First-principles data

formula, space group, system, functional, unrelaxed defect formation energy [eV], total moment difference (final − initial) [μ_B]
Nb4Fe2N, Fd-3m, "neutral N vacancy defect, N-rich", r2SCAN, 4.45, 0.0